First-principles data

compound  space group  case  method  remark  result  experiment
hexagonal YNbN2S(11-20)  P-6m2  5.5 Å film  GGA-PBEsol  -  EA 4.33 eV  -
PbCl2-type ThS2(001)  Pnma  12.8 Å film  PBE0  -  valence band maximum below the vacuum level 6.02 eV  -
rhombohedral PbCdSeTe  R3m  neutral antisite Te on the Se sublattice, 28-atom cell  DFT-LDA  -  theoretical electronic gap between occupied and empty levels 0.000 eV  -
trigonal PtSeTe(11-20)  P3m1  5.9 Å film  MACE-MPA-0 (machine-learned potential)  -  γ_surf 0.66 J/m²  -
tetragonal In5P3As2  I-4m2  -  PBE+D3(BJ)  doubtful: the gap is so narrow that the bands may be inverted  directionally averaged hole effective mass (harmonic mean) 0.052 mₑ  -
NaI  I4/mmm  Sr substituting for Na, under -1.2% of biaxial strain in the (001) plane, 1 in 16  GGA-PBEsol  -  substitutional energy 0.84 eV  -
cubic PtBiTe  P2_13  -  GGA-PBE  -  a 6.756 Å; density 11.45 g/cm^3; mean nearest-neighbour distance 2.784 Å; minimum atomic pair distance r_min 2.765 Å  PtBiTe (maslovite, Pa-3): density = 11.81 g/cm³
chalcopyrite CuGaSe2  -  neutral Cu-site vacancy, 32-atom cell, from the pure elements  GGA-PBEsol  -  defect formation enthalpy ΔHf 0.43 eV  -
HfPtSe3Te  -  P substituting for Te (next to 1 Hf and 2 Pt) in a sheet, 25% P  PW91  doubtful  work function 5.02 eV  -
MoTiSe2Te2  P3m1  -  r2SCAN+rVV10  -  DOS near EF (about ±0.4 eV) 0.312 states/eV per atom  -
rhombohedral PdNiSi4  R-3m  -  GGA-PBEsol  -  atomic volume 14.5 Å^3/atom  -
trigonal Al3PAs2(11-20)  P3m1  6.0 Å film  PBE0@PBE  -  valence band maximum below the vacuum level 6.24 eV  -